Compound	Symmetry	Theory	Bulk elastic modulus [GPa]	lab value
Cs2RbCuWSeS4	P2_1/m, #11	r2SCAN+rVV10	15	-
CsY3Ru8Ge4Si2As2	P4/mmm, #123	r2SCAN	90	-
NbBC	Cmcm, #63	r2SCAN	288	-
Y2Te3	Ia-3	r2SCAN+rVV10	43	-
zinc-blende HgS	-	r2SCAN+rVV10	62	HgS (α (cinnabar), P3121): bulk modulus = 19.4 GPa (298 K)
Ti2AgC	P-3m1, #164	r2SCAN	129	-
stibioclaudetite (SbAsO3)	-	r2SCAN+rVV10	24	-
NiSnO3	R-3, #148	r2SCAN+U	183	-
Nb8Si11As5	Amm2, #38	r2SCAN	162	-
NiPtO3	P21/c	r2SCAN+U	214	-
Ti3V2Si3	P6_3/mcm, #193	r2SCAN	161	-
NdOsSi	P4/nmm, #129	r2SCAN+rVV10	91	-
BaCu9Ge4	I4/mcm, #140	r2SCAN	114	-
Cu2Ti5O12	P2_1/c, #14	r2SCAN+U+rVV10	205	-
La6Pt4Sn3	I4/mcm, #140	r2SCAN	56	-
hexagonal La2O2S	-	r2SCAN	104	-
Pb4LaTe5	I4/mmm, #139	r2SCAN	43	-
CsLuSc2Hf2N6	P-3m1, #164	r2SCAN	163	-
LaNbMoAl4	I-4m2, #119	r2SCAN	120	-
MoO3	Pnma, #62	r2SCAN+U	25	-
Ti2V2AlC3	P6_3/mmc, #194	r2SCAN	210	-
Ba7Ga2Bi	Cmc2_1, #36	r2SCAN+rVV10	17	-
Bi2SeCl	R-3m	r2SCAN+rVV10	26	-
CsKAl6O4N4	P-42_1m, #113	r2SCAN+rVV10	54	-